DFT results

| crystal | case | functional | remark | result |
|---|---|---|---|---|
| wurtzite aluminum nitride | N-site vacancy adjacent to a Ga dopant on an Al site, charge 0, spin 1/2, about C1 symmetry, nucleus: Al with 3 N at 1.88 to 1.91 Å, 3.09 Å from the atom with the most spin | HSE06 | the isotropic part lacks core polarization | smallest-magnitude principal value of the ²⁷Al hyperfine tensor 102 MHz; ²⁷Al principal hyperfine constant A_ii (middle in magnitude) 105 MHz; aluminum-27 A-tensor principal value with the largest magnitude 131 MHz |
| aqueous In-O scission with H2O2 as the etching species (no O-O cleavage, In(OH)2(H2O)-OIn(OH)2(H2O) cluster for In2O3) | extra explicit H2O: 3, etchant: 1 mol/L, path: alternative to lowest found, mechanism: metal binds incoming group first | PBE0-D3(BJ)/SMD//B3LYP-D4 | this method missed its lab check; the metal has fewer neighbors than in many solids, so may react far more easily than its film; the metal may hold too few waters; ωB97M-V's barriers on metals are below measured ones; forms with a further bridge, which can be much lower, were left out | free energy of activation ΔG_act (25 °C, max. rise from reactants or any prior minimum) 35.3 kJ mol⁻¹ |
| SiH2Cl2(ads) → SiHCl2(ads) + H(ads) on Si-terminated CoSi2(111), iPr-dad-precovered at 0.7 nm⁻² | 1.49 nm² cell, iPr-dad: 1,4-diisopropyl-1,4-diazabutadiene | RPBE//rev-vdW-DF2 | the saddle is mainly another motion than the bond's breaking; the reactant is unbound in this method, so this means little | transition-state energy relative to the adsorbed reactant 0.46 eV |
| Wulff shape of antipolar orthorhombic (Pbca) HfO2 | long axis a, with water at a chemical potential of -1.0 eV from a free molecule's energy at 0 K, built from the faces (001), (010), (011), (100), (201), (210), (211) | r2SCAN+rVV10 | not checked against measurements | (211) surface area fraction 27 %; (100) surface area fraction 8 %; (001) surface area fraction 6 %; (010) surface area fraction 5 %; (011) surface area fraction 15 %; (201) surface area fraction 11 % |